Task: estimate the SCAN result for GaAl₂PAs₂ (space group I4̄m2).
Answer: orientationally averaged effective hole mass (harmonic average) 0.254 mₑ